{"formula": "In2S2Se", "sg": "I4_1md", "xc": "TASK", "average electron effective mass [m_0]": 0.39}
{"formula": "Ga2MgS3Te", "sg": "P1", "xc": "GGA-PBEsol", "average electron effective mass [m_0]": 0.23}
{"formula": "Hg2CdS2Se", "sg": "R3m", "xc": "mBJ", "average electron effective mass [m_0]": 0.12}
{"formula": "Mg4PbSe5", "sg": "Imm2", "xc": "HLE17", "average electron effective mass [m_0]": 0.97}